Computed values

Q: What does LDA give for HfSeTe in P3m1 (remark: doubtful: it includes the strain energy of another functional's geometry)?
A: The E_f is -1.1 eV atom⁻¹.